Computed values

With DFT-PBEsol, we obtain for the Li_i× defect in wurtzite GaN (P63mc, No. 186) (under +2% of biaxial strain in the (0001) plane, 36-atom cell, Ga-rich) a formation energy of 1.9 eV.
With DFT (LDA), we obtain for the V_Cd× defect (site 2 of 2) in MgCd2Hg3Te6 (P3m1, No. 156) (36-atom cell, from the pure elements) (remark: doubtful: it includes the strain energy of another functional's geometry) a formation energy of 2.5 eV.